Calculated properties

crystal  symmetry  system  theory  remark  result  lab value
Nb2ReRu  No. 225  -  DFT-r2SCAN  -  logarithmic mean energy of the phonons that couple 15.7 meV; London penetration depth without defects in r2SCAN 54 nm; coherence length without defects in r2SCAN 21 nm; spread of the superconducting gap over the Fermi surface in r2SCAN 40 %; product of λ and the phonons' mean square energy in r2SCAN 329 meV²  -
Na2CaMg3Al2S8  No. 1  -  r2SCANh  -  theoretical least direct gap 4.74 eV; density 2.05 g/cm³; energy above competing phases 55 meV/atom  -
LiPt2Be2  No. 139  -  DFT-r2SCAN  -  net moment 0.00 μB/atom  -
Ba4Mg2B3C9O15N9  R3  -  HSE06, of the electrons alone, at long wavelengths  -  refractive index 1.752; birefringence 0.253  -
Ti4TaB4N3  No. 164  -  DFT-PBEsol  -  volume 9.0 Å³/atom  -
ordered AgIn0.5Al0.5Te2  No. 82  -  r2SCAN+rVV10  -  density 5.66 g/cm³; energy above competing phases 0 meV/atom; cohesive energy 3.20 eV/atom  -
ordered LiMg0.5Zn0.5Ti6N8  No. 123  -  r2SCAN, for the best-conducting or the mean polarisation  above a zero of ε1 at 1.51 eV that is too damped to count  energy of the lowest plasmon for the best-conducting or the mean polarisation 12.22 eV  -
LuBiSc2Mo2O12  No. 13  temperature: 300  Boltzmann equation in PET-MAD, on a structure that the potential relaxed and DFT didn't  -  mean lattice thermal conductivity at 300 K by the Boltzmann equation in a learned potential 1.50 W/(m K); lattice thermal conductivity in its best direction at 300 K by the Boltzmann equation in a learned potential 1.79 W/(m K); lattice thermal conductivity in its worst direction at 300 K by the Boltzmann equation in a learned potential 1.25 W/(m K); ratio of the best direction's lattice thermal conductivity to the worst's at 300 K by the Boltzmann equation in a learned potential 1.43; mean lattice thermal conductivity with one isotope of each element at 300 K by the Boltzmann equation in a learned potential 1.50 W/(m K); mean width of the phonons, as a share of their frequency, at 300 K by the Boltzmann equation in a learned potential 4.88 %  -
Li2CuTaSe4  No. 111  -  DFT-r2SCAN  -  energy of formation -0.99 eV/atom  -
Ag2HfO3  R3c  temperature: 900, bands: hse06, carriers: electrons, doping: 19  r2SCAN's bands fitted to HSE06's (with spin-orbit coupling)  -  band gap of the bands used, in HSE06 with spin-orbit coupling 2.56 eV  -
chalcopyrite ZnGeSb2  I-42d  (114) surface  r2SCAN+rVV10  -  surface energy 0.71 J/m2  -
Ca2Ti3N5  No. 166  double counting: following, bands: r2scan, kelvin: 600, wavelength: 5000  r2SCAN+DMFT at 600 K with no U on the anions, paramagnetic, from the conductivity under 0.5 eV  -  plasma energy of the conductivity under 0.5 eV by DMFT 2.75 eV  -
millerite (nickel sulphide)  -  -  DFT-r2SCAN  -  shear modulus 65 GPa; Young's modulus 150 GPa  -
Ge13Te10S3  No. 146  -  DFT-HSE06  -  theoretical band gap 0.82 eV  -
ThZnSiO  No. 129  -  DFT-HSE06  -  net moment 0.00 μB/atom  -
Sr17LaCoTi6Ge2O36  I4mm  -  DFT-r2SCAN  -  bulk modulus 140 GPa  -
indium(II) sulfide  No. 12  -  DFT-r2SCAN  -  shear modulus 11 GPa; Young's modulus 28 GPa  -
Ca2YP2  No. 164  -  DFT-r2SCAN  -  density 2.57 g/cm³; energy above competing phases 78 meV/atom; cohesive energy 4.37 eV/atom; states at Fermi level 0.23 per eV per atom  -
Sr2RuH6  No. 225  -  r2SCAN+rVV10  -  change of the mean refractive index with pressure 8.04 10⁻³ per GPa; largest stress-optic coefficient 4.18 per TPa; largest acousto-optic figure of merit for longitudinal sound 3.10 10⁻¹⁵ s³/kg; largest Brillouin figure n⁷p²/ρv 101.9 10⁻⁹ m² s/kg  -
(101)-oriented Cu4AlS5 surface  No. 82  -  DFT-r2SCAN  -  surface energy 0.64 J/m2  -
ZnHfN2  No. 33  -  DFT-r2SCAN  -  largest coupling of a longitudinal thickness vibration 11.1 %; largest longitudinal piezoelectric strain coefficient 20.4 pC/N; largest longitudinal piezoelectric stress coefficient 1.57 C/m²; largest transverse coefficient e31,f of a clamped film 1.45 C/m²; largest longitudinal piezoelectric voltage coefficient 134.0 mV m/N; largest harvesting figure e31,f²/ε 16.3 GPa  -
dysprosium sesquisulfide  No. 167  -  DFT-r2SCAN  -  density 5.55 g/cm³; energy above competing phases 21 meV/atom  Dy2S3 (phase not stated): density 6.54 g/cm³
sodium aluminum dioxide  No. 194  temperature: 300, grain: 2  Boltzmann equation in r2SCAN  -  mean lattice thermal conductivity at 300 K by the Boltzmann equation in r2SCAN 21.82 W/(m K); lattice thermal conductivity in its worst direction at 300 K by the Boltzmann equation in r2SCAN 13.16 W/(m K); ratio of the best direction's lattice thermal conductivity to the worst's at 300 K by the Boltzmann equation in r2SCAN 1.99; mean width of the phonons, as a share of their frequency, at 300 K by the Boltzmann equation in r2SCAN 1.11 %; share of the lattice thermal conductivity that is tunnelling between modes at 300 K by the Boltzmann equation in r2SCAN 1.45 %; mean lattice thermal conductivity in grains of 2 nm at 300 K by the Boltzmann equation in r2SCAN 3.64 W/(m K)  -
In3Sn(PF6)3Cl2  No. 1  -  r2SCAN+rVV10  -  volume 16.5 Å³/atom  -